{"compound": "K2PtO3", "space_group": "P63/mcm", "method": "r2SCAN", "calculated Eg (direct) [eV]": 2.37, "calculated band gap including spin-orbit coupling [eV]": 2.14}